Calculated properties

Ti6Al2C in Fm-3m by r²SCAN => volume 15.5 Å³ per atom